First-principles data

## gallium monoarsenide, vacancy–hydrogen defect pair (V$_\text{Ga}$–H$_\text{i}$), charge 0, spin 1, about Cs symmetry, nucleus: As with 4 Ga at 2.45 to 2.47 Å, 4.04 Å from the atom with the most spin, mean of 2 alike
DD-PBE0 on HSE06 geometries results
remark: the ground state is unsure; the isotropic part lacks core polarization
A$_{iso}$(⁷⁵As): 4.55 MHz
axial component T of the As-75 hyperfine tensor (A∥ = a$_{iso}$ + 2T): 8.24 MHz